DFT results

CdAgLaP2 in #156
functional: r2SCAN meta-GGA
ρ: 6.21 g cm⁻³
energy relative to competing phases: -22 meV atom⁻¹
cohesive energy of the solid: 3.77 eV atom⁻¹

CuNbS2 in P63mc
functional: r2SCAN meta-GGA
ρ: 5.60 g cm⁻³
energy relative to competing phases: 29 meV atom⁻¹
cohesive energy of the solid: 5.03 eV atom⁻¹